PET-OMat-S (machine-learned potential) predicts that bismuth ferrite (R3c) (under biaxial strain of -1.5% in the (0001) plane, other dimensions fixed) (remark: not the ground state) has a strain energy of 6.067 meV/atom and an avg. in-plane stress (+ = tension) of -5.218 GPa.
r2SCAN gives ZnHgSTe (P3m1) (ε_biax = -0.75% in the (0001) plane) a strain energy of 1.036 meV/atom and an avg. in-plane stress (+ = tension) of -0.769 GPa.
SevenNet-l3i5 (machine-learned potential) predicts that MnBaSb2 (I4/mmm) (ε = +1.5% along [110], all other strain components zero) has a strain energy of 1.441 meV/atom and a uniaxial tensile stress (negative in compression) of 0.982 GPa.
PBEsol+D3(BJ) gives rhombohedral Bi2Se3 (R-3m) (-0.8% biaxial strain in the (0001) plane) a strain energy of 0.983 meV/atom and an avg. in-plane stress (+ = tension) of -0.717 GPa.
SevenNet-0 (machine-learned potential) predicts that Cd2SeSO8 (Pm) (-1% biaxial strain in the (001) plane) has a strain energy of 0.806 meV/atom and an avg. in-plane stress (+ = tension) of -0.946 GPa.
PBEsol predicts that PZO (Amm2) (ε_biax = -0.5% in the (010) plane) has a strain energy of 0.610 meV/atom and an avg. in-plane stress (+ = tension) of -1.105 GPa.
PBE predicts that titanium dioxide (P6_222) (ε_biax = -2% in the (10-10) plane) has a strain energy of 4.674 meV/atom and an avg. in-plane stress (+ = tension) of -1.715 GPa.
Stillinger-Weber (force field) predicts that a sheet of WMo2S6 (+1.6% biaxial strain in its plane) has a strain energy of 6.059 meV/atom and a mean in-plane 2D stress (positive = tensile) of 2.070 N/m.